With MACE-MPA-0 (machine-learned potential), we obtain for Fe1 Ir2 Mo1 in P4/mmm, tetragonal (uniaxial strain ε = -2.4% along [001]) a volume of 13.8 Å³/atom.